When TiOI2 (Imm2) is calculated with HSE06 with spin-orbit coupling, the difference between the direct and fundamental band gaps (HSE06+SOC) is 0.05 eV and the spin–orbit lowering of the HSE06 gap E_g is 0.08 eV.